Calculated properties

| compound | symmetry | system | functional | remark | result | expt. |
|---|---|---|---|---|---|---|
| nickel | Fm-3m, No. 225 | (11 -1 1)-oriented surface, off-cut from (100), not reconstructed | RPBE on rescaled PBEsol geometries | not checked against measurements | work function 4.6 eV | - |
| rhodium metal | Fm-3m, No. 225 | cleavage along a (111) plane decorated with F interstitials, 4.0 F atoms/nm² (1 per 4 primitive surface cells), charge-neutral supercell, cleaved between atomic layers 2.19 Å apart, F on the relaxed cleavage surface | r2SCAN | r2SCAN probably overstates the clean faces' magnetism | work function (of the face with F) 5.9 eV | - |
| W | Im-3m | (100) surface, unreconstructed | PBEsol | not checked against measurements | work function 4.2 eV | work function = 4.6 eV (single crystal, (100) face, field emission) |
| diplatinum silicide(001) surface | I4/mmm, No. 139 | 17.9 Å thick slab, stepped cut, 5.58 × 5.58 Å surface cell | r2SCAN | - | work function 5.0 eV | Pt2Si (I4/mmm): work function = 5.6 eV (approximate mid-value of reported values) |